N at the Mo(001)/TiN(001) coincidence interface (most favorable segregation site, 1 solute per 0.79 nm², supercell with 8:9 surface cells, rotation angle 45°, in-plane strains in TiN of -0.7% and -0.7%) was studied in r²SCAN (remark: an idealized interface, with no sites tried inside the TiN), where its closest N-N separation at the solute atom equals 2.85 angstrom.